{"compound": "tetragonal CsNiO2", "space_group": "I-42d", "method": "r²SCAN+U", "theoretical density [g/cm^3]": 5.27, "formation energy with respect to competing phases [meV/atom]": 75}
{"compound": "K2BaAu3Bi3", "space_group": "P63/mcm", "method": "r2SCAN", "theoretical density [g/cm^3]": 7.84, "formation energy with respect to competing phases [meV/atom]": 39, "cohesive energy [eV atom⁻¹]": 2.85, "DOS at the Fermi level [per eV per atom]": 0.76}
{"compound": "orthorhombic Cs2MnTe2", "space_group": "Ibam", "method": "PBE", "theoretical density [g/cm^3]": 4.30, "formation energy with respect to competing phases [meV/atom]": -35, "cohesive energy [eV atom⁻¹]": 2.84}
{"compound": "W2HI2Br3", "space_group": "Ama2", "method": "r²SCAN+U+rVV10", "theoretical density [g/cm^3]": 5.55}
{"compound": "Mg3Ir3Ga2", "space_group": "P-4m2", "method": "r2SCAN", "theoretical density [g/cm^3]": 11.07, "cohesive energy [eV atom⁻¹]": 4.45, "DOS at the Fermi level [per eV per atom]": 0.27}
{"compound": "O3-type NaCrS2", "space_group": "R-3m", "method": "r²SCAN+rVV10", "theoretical density [g/cm^3]": 3.28, "formation energy with respect to competing phases [meV/atom]": -110, "cohesive energy [eV atom⁻¹]": 4.04, "experimental value": "density = 3.3 g/cm³ (caswellsilverite, calculated from cell, X-ray)"}
{"compound": "tetragonal Cs2PdCl4", "space_group": "P4/mmm", "method": "r²SCAN+rVV10", "theoretical density [g/cm^3]": 3.39, "formation energy with respect to competing phases [meV/atom]": 1, "cohesive energy [eV atom⁻¹]": 3.30, "experimental value": "density = 3.39 g/cm³ (tetragonal)"}
{"compound": "cubic ThAl2", "space_group": "Fd-3m", "method": "r2SCAN", "theoretical density [g/cm^3]": 7.32, "formation energy with respect to competing phases [meV/atom]": 58, "cohesive energy [eV atom⁻¹]": 4.82, "DOS at the Fermi level [per eV per atom]": 0.88, "experimental value": "ThAl2 (P6/mmm): density = 6.822 g/cm³ (X-ray density)"}
{"compound": "LiAgF4", "space_group": "I4/mcm", "method": "r²SCAN+rVV10", "theoretical density [g/cm^3]": 4.62, "formation energy with respect to competing phases [meV/atom]": 29, "cohesive energy [eV atom⁻¹]": 3.27}
{"compound": "rhombohedral LiNiFe4O8", "space_group": "R3m", "method": "r2SCAN", "theoretical density [g/cm^3]": 4.85, "formation energy with respect to competing phases [meV/atom]": 64, "cohesive energy [eV atom⁻¹]": 4.99, "DOS at the Fermi level [per eV per atom]": 0.39}
{"compound": "monoclinic Be2MnF6", "space_group": "C2", "method": "PBE", "theoretical density [g/cm^3]": 1.98, "formation energy with respect to competing phases [meV/atom]": 36, "cohesive energy [eV atom⁻¹]": 4.95}
{"compound": "cubic InZrF6", "space_group": "Fm-3m", "method": "r2SCAN", "theoretical density [g/cm^3]": 3.29, "cohesive energy [eV atom⁻¹]": 4.97}
{"compound": "monoclinic Cs5K2Fe2F11", "space_group": "Cm", "method": "r²SCAN+U", "theoretical density [g/cm^3]": 4.35, "formation energy with respect to competing phases [meV/atom]": 35}
{"compound": "CuCr3V2S8", "space_group": "Cm", "method": "r2SCAN", "theoretical density [g/cm^3]": 4.03, "formation energy with respect to competing phases [meV/atom]": 45, "cohesive energy [eV atom⁻¹]": 4.40}
{"compound": "orthorhombic NaCuPd2O6", "space_group": "Cmmm", "method": "r2SCAN", "theoretical density [g/cm^3]": 6.02, "formation energy with respect to competing phases [meV/atom]": 31, "cohesive energy [eV atom⁻¹]": 3.75, "DOS at the Fermi level [per eV per atom]": 0.21}
{"compound": "orthorhombic CaTi2O4", "space_group": "Cmcm", "method": "r²SCAN+U+rVV10", "theoretical density [g/cm^3]": 4.32, "formation energy with respect to competing phases [meV/atom]": -65}
{"compound": "MnFe2Co3", "space_group": "P-62m", "method": "r2SCAN", "theoretical density [g/cm^3]": 8.29, "formation energy with respect to competing phases [meV/atom]": 366, "cohesive energy [eV atom⁻¹]": 4.32, "DOS at the Fermi level [per eV per atom]": 0.73}
{"compound": "monoclinic K2Fe3O6", "space_group": "C2/m", "method": "r²SCAN+U", "theoretical density [g/cm^3]": 3.90, "formation energy with respect to competing phases [meV/atom]": 77}
{"compound": "orthorhombic ScRhAl", "space_group": "Pnma", "method": "r2SCAN", "theoretical density [g/cm^3]": 5.72, "cohesive energy [eV atom⁻¹]": 5.32, "DOS at the Fermi level [per eV per atom]": 0.57}
{"compound": "triclinic PbCuF6", "space_group": "P-1", "method": "r2SCAN", "theoretical density [g/cm^3]": 5.80, "formation energy with respect to competing phases [meV/atom]": -17, "cohesive energy [eV atom⁻¹]": 3.49}
{"compound": "CuCl2", "space_group": "C2/c", "method": "r²SCAN+rVV10", "theoretical density [g/cm^3]": 3.62, "formation energy with respect to competing phases [meV/atom]": 21, "cohesive energy [eV atom⁻¹]": 3.03, "experimental value": "CuCl2 (C2/m): cohesive energy = 2.85 eV per atom (heats of formation); CuCl2 (tolbachite, C2/m): density = 3.4 g/cm³"}
{"compound": "orthorhombic LiMnVO4", "space_group": "Cmcm", "method": "r2SCAN", "theoretical density [g/cm^3]": 3.76, "formation energy with respect to competing phases [meV/atom]": -2, "cohesive energy [eV atom⁻¹]": 5.42}
{"compound": "monoclinic MoP4", "space_group": "C2/m", "method": "r2SCAN", "theoretical density [g/cm^3]": 4.47, "formation energy with respect to competing phases [meV/atom]": 63, "cohesive energy [eV atom⁻¹]": 4.17, "DOS at the Fermi level [per eV per atom]": 0.27}
{"compound": "Tl2Fe2O5", "space_group": "P4/mmm", "method": "r²SCAN+U", "theoretical density [g/cm^3]": 8.65, "formation energy with respect to competing phases [meV/atom]": 87}